Simulation summary

cubic Y$_{2}$O$_{3}$ in Ia$\bar{3}$, complex formed by calcium incorporated on the yttrium sublattice and interstitial hydrogen, charge -1, spin 1/2, on the Y site with 6 O at a mean 2.28 Å, about C1 symmetry, nucleus: H with 1 O at 2.09 Å and 4 Y at 2.32 to 2.58 Å, part of the defect and with the most spin / HSE06 (remark: this charge is never the stable one) / principal ¹H hyperfine value (smallest in size): 1043 MHz / principal ¹H hyperfine value (middle in size): 1047 MHz / principal ¹H hyperfine value (largest in size): 1050 MHz
polar orthorhombic HfO$_{2}$ in Pca2$_{1}$, complex formed by yttrium incorporated on the hafnium sublattice and interstitial hydrogen, charge -1, spin 1/2, about C1 symmetry, nucleus: H with 1 O at 1.53 Å, 2 Hf at 2.18 to 2.39 Å and 1 Y at 2.39 Å, part of the defect and with the most spin / HSE06 (remark: this charge is never the stable one; the electron may be partly the host's own) / principal ¹H hyperfine value (smallest in size): 771 MHz / principal ¹H hyperfine value (middle in size): 774 MHz / principal ¹H hyperfine value (largest in size): 796 MHz